Calculated properties

DFT-r2SCAN gives Ti4CoAu (P4/mmm) a formation energy of -0.32 eV/atom. r2SCAN+rVV10 predicts that KBeGaCl4 (P21/m) has a formation energy of -1.64 eV/atom. DFT-r2SCAN gives CmPN3 (P21) a formation energy of -0.85 eV/atom. DFT-r2SCAN predicts that PbHg₂ZnF₈ (#10) has a formation energy of -2.05 eV/atom. r2SCAN+U gives Li₅Mn₆O₁₂ (#1) a formation energy of -2.12 eV/atom. DFT-r2SCAN gives Y₃Ag₂Zn₉ (#71) a formation energy of -0.36 eV/atom. DFT-r2SCAN predicts that CaPd₂SnSb (#129) has a formation energy of -0.76 eV/atom. DFT-r2SCAN gives LiCuRu2O6 (Cm) a formation energy of -1.14 eV/atom. r2SCAN+U predicts that K₂MoCl₄F₂ (#2) has a formation energy of -2.10 eV/atom. DFT-r2SCAN predicts that Ta₄NiB (#124) has a formation energy of -0.41 eV/atom. DFT-r2SCAN gives La2RhIrIn4 (Amm2) a formation energy of -0.73 eV/atom. DFT-r2SCAN predicts that MgNi2As (Cmcm) has a formation energy of -0.32 eV/atom. DFT-r2SCAN gives Ba₃Pd₄Ag₂ (#12) a formation energy of -0.48 eV/atom. r2SCAN+rVV10 predicts that C₈H₂₁O₄PS (#2) has a formation energy of -0.43 eV/atom. DFT-r2SCAN predicts that BaRhBN (P4/nmm) has a formation energy of -0.79 eV/atom. DFT-r2SCAN gives Mg₄In₅Al (#83) a formation energy of -0.07 eV/atom.